First-principles data

compound	symmetry	system	method	mean atomic volume [Å^3/atom]
NbRu4Al3	Cmmm	-0.8% biaxial strain in the (100) plane	DFT (r2SCAN)	13.8
LaScWO6	P312, No. 149	-	DFT (r2SCAN)	13.9